[r2SCAN on r2SCAN+rVV10 geometries] pristine Cu(111), surface Cu atom (bonded to 9 Cu, and to O of the adsorbate; 0.1 Å above the adsorbate-free surface's top heavy atom) beside intact adsorbed acetone, surface coverage 1.14 nm⁻²: initial-state Bader charge of Cu (no core hole) = 0.18 e, Bader charge on Cu in the core-hole state, including the charge of the hole = 0.67 e
[r2SCAN+rVV10] free-standing (011) slab of polar orthorhombic (Pca21) HfO2 with 8 cation layers, polar along c, each face carrying 2 H2O per 37 Å² cell, with 1 H⁺ fewer on the positive face and 1 more on the negative face (remark: not checked against measurements): cation interlayer relaxation Δd_1,2 vs. bulk (counted from the P+ surface) = -5.3 %, cation interlayer relaxation Δd_2,3 vs. bulk (counted from the P+ surface) = 2.8 %, cation interlayer relaxation Δd_3,4 vs. bulk (counted from the P+ surface) = -0.8 %, cation interlayer relaxation Δd_4,5 vs. bulk (counted from the P+ surface) = 0.4 %, cation interlayer relaxation Δd_5,6 vs. bulk (counted from the P+ surface) = -0.3 %, cation interlayer relaxation Δd_6,7 vs. bulk (counted from the P+ surface) = 1.0 %
[TASK on r2SCAN geometries] Al-substituted Si3Ge (P-4m2, 1.56% of Ge atoms replaced, dopant density 1.9×10²⁰ cm⁻³), periodically doped ordered alloy, neutral impurities, r2SCAN cell parameters from before doping, excluding SOC (remark: not checked against measurements): Fermi level depth below the valence band maximum (undoped host, rigid-band approximation, same hole concentration) = 0.138 eV, Fermi-level density of states N(EF) for the same number of holes in rigid host bands = 2.3e+21 per eV per cm³
[r2SCAN+rVV10] bare β-Si3N4(10-10), etch step SOCl2(g) → Cl (on 1 Si) + SOCl (on 1 N), with the surface's N-Si parted (SOCl2 breaking its S-Cl bond), 1.32 nm² cell: change in zero-point energy from the separated reactants to the product = 0.05 eV
[r2SCAN meta-GGA] amorphous InGaZnO4 (cooled at 3 K/ps), 96 O atoms, defect-free, quenched sample 7 (remark: such values missed their lab check; a learned potential made the glass): average magnitude of the ¹⁷O quadrupole coupling constant C_Q over all O atoms = 3.66 MHz, average absolute nuclear quadrupole coupling constant (C_Q) of ¹⁷O for the 47 sites with 3-fold metal coordination = 4.82 MHz, average absolute nuclear quadrupole coupling constant (C_Q) of ¹⁷O for the 47 sites with 4-fold metal coordination = 2.53 MHz
[ωB97X-D3(BJ)] gaseous AlBr3(OMe2)⁺, doublet, cation of: tribromo(dimethyl ether)aluminium: maximum Hirshfeld spin population on a single Br atom = 0.50, Hirshfeld spin population on the dimethyl ether ligand = 0.00
[r2SCAN ΔSCF] monoclinic HfZrO4 (HZO) [Pc], pair made of Hf-site Mg and O-site C, polar orthorhombic phase, Hf and Zr in alternate (001) planes, charge +2, on the O site with 2 Hf at 2.04 to 2.13 Å and 1 Zr at 2.17 Å, atom: O with 1 C at 1.30 Å, 1 Mg at 2.12 Å, 1 Zr at 2.38 Å and 1 Hf at 2.89 Å, 1.3 Å from the defect (remark: such values missed their lab check): O 1s XPS chemical shift vs. the equivalent site in the defect-free crystal = 2.97 eV, O 1s core-level shift with respect to the site-averaged pristine bulk value = 2.75 eV, initial-state O 1s binding-energy shift with respect to the corresponding site in the pristine crystal = 2.52 eV, final-state contribution to the O 1s core-level shift relative to the same site in the perfect crystal = 0.45 eV
[rev-vdW-DF2] reaction Ru(tmm)(CO)2* → Ru(CO)2* + tmm* on Ru/Si-terminated CsCl-type RuSi(110), tmm: trimethylenemethane (remark: this method puts whole depositions too far uphill): energy of reaction with all species adsorbed separately = 0.18 eV
[DFT (PBEsol)] Pca2₁ Hf0.5Zr0.5O2 with 12.5% C on the cation sites, stress-free, one Hf14Zr14C4O64 SQS, monodomain, 1 = long axis, 3 = polarization direction with fluorite as the nonpolar reference (remark: not checked against measurements; functionals disagree widely): piezoelectric strain coefficient d33,f of a laterally clamped film, along c = -2.75 pm/V
[rev-vdW-DF2] CCC(C)O* → CCCC* + O* on Ru(10-11) (remark: not checked against measurements): energy of reaction with all species adsorbed separately = -0.50 eV
[RPBE] cubic Mo (molybdenum) [Im-3m], Sn solute–vacancy exchange jump into a neighboring Mo site, jump vector (0.5, 0.5, 0.5) in fractional coordinates, jump length 2.73 Å (remark: not checked against measurements): migration barrier = 0.45 eV
[r2SCAN meta-GGA] GaN (gallium nitride), Ga-site Nb, net spin moment: 0 μB for charge +2, 1 μB for charge +1 (remark: this method missed its lab check): (+1/+2) CTL above the VBM = 1.91 eV, (+1/+2) CTL below the CBM = 0.46 eV
[PBEsol on HSE06 geometries] 4H-silicon carbide, pair made of a vacancy on the C sublattice and Si-site Mg, 4H polytype, charge +1, spin 1/2, on the hexagonal site of Si and the quasi-cubic site of C, about C1 symmetry, nucleus: C with 4 Si at 1.88 to 1.89 Å, 2.91 Å from the atom with the most spin, the highest in isotropic coupling's size of 3 such: carbon-13 contact hyperfine coupling = 8.12 MHz, ¹³C anisotropic hyperfine parameter b (A∥ = a + 2b) = 5.55 MHz, Voronoi spin population of the atom = 0.051 electrons
[CCSD(T)//ωB97X-D3(BJ)] gas-phase dissociative ionization e⁻ + acnac → CH3C(O)CHC(CH3)N + CH3⁺ + 2 e⁻, parent molecule: the neutral radical of the 4-methylamino-3-penten-2-onato ligand (remark: not checked against measurements): thermodynamic energy threshold E_thr at 0 K = 12.85 eV
[CCSD(T)//ωB97X-D3(BJ)] reaction RhF(OH)(g) + e⁻ → RhF⁺(g) + OH⁻(g) + e⁻ (remark: not checked against measurements): thermodynamic energy threshold E_thr at 0 K = 10.83 eV
[r2SCAN meta-GGA] amorphous indium-gallium oxide (3:1 In:Ga), In atom (bonded to 6 O; 2.74 Å from the defect) at interstitial H (charge -1; as a hydroxyl; nearest metals In at 2.5 Å, In at 2.7 Å, In at 2.7 Å, In at 2.7 Å and In at 2.8 Å) (remark: such values missed their lab check, which had only other elements; a learned potential made the glass; it may ionize in a larger cell; metals trap two of the electrons, and in HSE06 such forms are almost never as stable as charge +1): ¹¹⁵In NQCC (C_Q) = -358 MHz, asymmetry parameter of the nuclear quadrupole interaction = 0.15
[r2SCAN meta-GGA] amorphous indium-zinc oxide (1:5 In:Zn), In atom (neighbours O at 2.12, 2.13, 2.13, 2.17 and 2.21 Å; nearest metal In at 3.07 Å; 3.92 Å from the defect) at an O vacancy (charge +1; the missing O was bonded to 1 In and 3 Zn; nearest metals Zn at 1.7 Å, Zn at 2.3 Å, Zn at 2.4 Å, In at 2.6 Å and Zn at 3.3 Å) (remark: a learned potential made the glass; this form is never the stable one in HSE06): local s spin magnetization inside the PAW sphere = 0.001 electrons, p-projected spin density integrated over the atomic PAW sphere = 0.001 electrons, d contribution to the atomic spin moment inside the PAW sphere = 0.001 electrons
[r2SCAN+rVV10] TiN/AlN/TiN stack in short circuit ((0001)-oriented wurtzite film, Ti-terminated (111) electrodes), 8 cation planes thick, rock-salt TiN strained to fit the film, abrupt single-domain model, at the interface that the polarization points toward (remark: not checked against measurements; the film reconstructed here): number of contacts from film Al to electrode Ti, normalized by interface area = 36.0 per nm², shortest Al(film)–Ti(electrode) distance = 2.88 Å, ⟨d⟩ of Al(film)–Ti(electrode) contacts = 2.89 Å
[CCSD(T)//ωB97X-D3(BJ)] TeF2⁺ + F + 2e⁻ channel in electron ionization of gaseous TeF3 (remark: not checked against measurements): thermodynamic energy threshold E_thr at 0 K = 12.46 eV
[LDA on PBEsol geometries] tetragonal MoSi2 (molybdenum disilicide) [I4/mmm], phosphorus atoms randomly occupying silicon lattice sites, 3.2 defects per 100 lattice sites, i.e. 5% of the Si sublattice: N(EF) = 0.16 states/(eV atom)
[HSE06-D3(BJ)//r2SCAN+rVV10] methyl-terminated amorphous SiO2 with residual OH (2.8 Si-CH3 and 1.4 OH per nm²), a model of SiOCH, reaction O-H* + Ru(tmm)(CO)3 → O-Ru(CO)3(tmm·H)* (Ru(tmm)(CO)3 = tricarbonyl(trimethylenemethane)ruthenium) at a full inhibitor layer of bis(dimethylamino)dimethylsilane (bound by SiMe2(NMe2)2 + H* → SiC4H12N* + C2H7N; 0.7 per nm²), surface cell area 1.45 nm² (remark: not checked against measurements; one patch of a glass that a learned potential made; the slab may have a lower form): transition-state energy referenced to the reactants at infinite separation = 1.33 eV, activation barrier from the adsorbed state = 2.00 eV, change in transition-state energy on inhibition, inhibited minus uninhibited, most favourable site on each surface = 0.89 eV, reaction energy to the adsorbed products, relative to the separated reactants = 0.41 eV
[DLPNO-CCSD(T)/CBS//B3LYP-D4 plus ωB97M-V/SMD solvation] Si–Si bond oxidation in SiH2(OH)-SiF3 (Si cluster model) by aqueous HO2⁻, explicit solvation by 3 extra waters, 1 molar etchant, oxidation in more than one elementary step (remark: this method missed its lab check): free energy of activation ΔG_act (25 °C, max. rise from reactants or any prior minimum) = 27.6 kJ mol⁻¹, log10 of the reaction rate per bond in 1/s from the Eyring equation at 25 °C with 1 M etchant = 8.0
[r2SCAN+rVV10] rearranged hexagonal La2O3(0001) surface, hydroxylated with OH groups, with 7.5 Cl/nm² substituted one-for-one for OH, 1.20 nm² supercell (remark: a rebuilt layer, which a real surface needn't reach): vacuum potential energy step change from the unmodified surface, relative to the deep-slab potential = 3.13 eV
[r2SCAN ΔSCF on r2SCAN+rVV10 geometries] clean (100) surface of MgO, O atom (bonded to C, and to Mg of the surface; accepting an H bond from O) of intact adsorbed acetylacetone (enol), surface coverage 0.71 nm⁻² (remark: at best metastable, as a reacted form is lower; less sure, as electrons probably drifted into a level that the hole pulls down): O 1s core ionization energy (relative to the vacuum level of the surface with no adsorbate, calibrated using one experimental peak) = 537.07 eV, O 1s CLS relative to the substrate component = 3.20 eV, relaxation contribution to the O 1s chemical shift with respect to the substrate peak = 0.19 eV